Calculated properties

According to GGA-PBE, Li2 Nb1 O6 Ta1 in R3, No. 146 has a calculated electronic band gap of 3.5 eV.